DFT results

We ran r2SCAN+rVV10 with HSE06 band edges on yttrium-site zirconium (Zr_Y) in LaTe₃Y (space group Cmcm, no. 63) (in the growth that favours it most) and found that its charge-state +1 formation energy (E_F at the VB maximum) is -0.22 eV and its charge-state 0 formation energy (E_F at the VB maximum) is 0.33 eV.